We ran r2SCAN+rVV10 on Ba2AuP [Fm-3m, cubic] and found that its density is 6.97 g/cm³, its energy above competing phases is 33 meV/atom and its cohesive energy is 4.01 eV/atom.
When Ca4ZnAl2Si3Te2 [P6_3/mmc, hexagonal] is calculated with hybrid DFT (HSE06), the magnetic moment is 0.00 μB per atom.
We ran DFT (r2SCAN) on CaGa2Ge2As2 [R-3m, rhombohedral] and found that its electronic permittivity by r2SCAN is 13.34.
We ran r2SCAN+U on DyMoO3 [Pnma] and found that its shear modulus is 72 GPa and its Young's modulus is 191 GPa.
When Na2InGaGe4 [Cc, monoclinic] is calculated with DFT (r2SCAN), the formation energy is -0.16 eV per atom.
We ran DFT (r2SCAN) on Sc3WN [Pm-3m, cubic] and found that its largest atomic moment is 0.59 μB, its magnetisation is 0.15 T, its size of the spin polarisation at Fermi level is 57 % and its lead of parallel spins over the best other order is 11 meV per magnetic atom.
When Li24B3As3(PO4)8 [P321, trigonal] is calculated with r2SCAN with independent particles and HSE06's gap, where absorption reaches 1 per μm, the photon energy at which absorption reaches 1 per μm is 1.19 eV.
When Ag2HgSiS4 [I-4, tetragonal] is calculated with r2SCAN+rVV10, the density is 5.38 g/cm³, the energy above competing phases is -2 meV/atom and the cohesive energy is 3.44 eV/atom.